We ran DFT (r2SCAN) on Cu2Cl3 in No. 44 and found that its total magnetic moment per atom is 0.20 μB per atom. When Ba2SrI6 in P-62m is calculated with r2SCAN+rVV10, the total magnetic moment per atom is 0.00 μB per atom. We ran PBEsol, harmonic on NaBeF3 in No. 14 (element: Be) and found that its lowest non-acoustic phonon frequency at Γ using the PBEsol functional (negative values denote imaginary modes) is 59 cm⁻¹, its highest Γ-point phonon frequency without LO-TO splitting (PBEsol) is 963 cm⁻¹, its lowest phonon frequency at cell-doubling q-points (PBEsol, negative if imaginary) is 40 cm⁻¹, its largest imaginary phonon frequency from PBEsol (shown as negative, 0 if none) is 0 cm⁻¹, its upper edge of the PBEsol phonon spectrum is 1055 cm⁻¹ and its average phonon frequency (PBEsol) is 348 cm⁻¹. When HgTi4TaF4 in No. 160 (compare: mixture) is calculated with DFT (PBE), the E_g (PBE) is 0.00 eV. When PdAl2S4 in No. 70 is calculated with DFT (r2SCAN), the D_calc is 2.71 g/cm³, the E_hull (compound itself excluded from the hull) is 77 meV/atom and the cohesive energy is 4.25 eV atom⁻¹. When antiperovskite Mn3ZnN in No. 221 is calculated with DFT (r2SCAN), the formation enthalpy is -0.36 eV atom⁻¹. When CaMgP2Se6 in R3 is calculated with HSE06+D3, the calculated minimum direct band gap is 3.08 eV and the D_calc is 4.17 g/cm³. When Fe2ZnP2 in No. 115 is calculated with r2SCAN+rVV10, the formation enthalpy is -0.18 eV atom⁻¹.